Simulation summary

Formula & Space group & System & Functional & Result & expt. \\
\hline
AlCaSrGeO6 & F-43m, No. 216 & - & r2SCAN+rVV10 & G-modulus 117 GPa; E 291 GPa & - \\
GaPON2 & P21 & temperature: 300, bands: hse06, carriers: electrons, doping: 19 & AMSET (r2SCAN's bands fitted to HSE06's, with spin-orbit coupling) & AMSET-calculated electron mobility μe at 300 K 132 cm² V⁻¹ s⁻¹; AMSET electron mobility along the second-best axis at 300 K 132 cm² V⁻¹ s⁻¹; POP share of the total electron scattering rate at 300 K (pure crystal) 89 %; intrinsic electron–polar-phonon scattering rate at 300 K 26.0 per ps; electron mobility at n = 10¹⁹ cm⁻³ and 300 K (AMSET) 67 cm² V⁻¹ s⁻¹; AMSET n-type conductivity at 300 K for n = 10¹⁹ cm⁻³ 108 S/cm & - \\
NbMo & Pm-3m & - & r2SCAN, from the Fermi surface & average unscreened plasma frequency 8.41 eV & - \\
potassium hydride K2H & P-3m1, No. 164 & - & DFT (r2SCAN) & V/N 37 Å3/atom & - \\
Sn2Ga4Be2SiO14 & P21, No. 4 & - & hybrid DFT (HSE06) & ΔHf -2.1 eV/atom & - \\
strontium nickel boride SrNi12B6 & R-3m, No. 166 & - & DFT (r2SCAN) & total magnetic moment per atom 0.0 μ_B/atom & - \\
Fe2TeO6 & P42/mnm & - & r2SCAN+U & total magnetic moment per atom 0.0 μ_B/atom & - \\
thorium phosphide Th3P4 & I-43d, No. 220 & - & hybrid DFT (HSE06) & calculated minimum direct band gap 0.79 eV & band gap = 0.43 eV (Th3P4 type) \\